First-principles data

formula & symmetry & theory & remark & E − E(P$\bar{3}$1m) [meV atom⁻¹] \\
\hline
AgCu8 & C2/m & OFR2 & doubtful: it includes the strain energy of another functional's geometry & -5.71 \\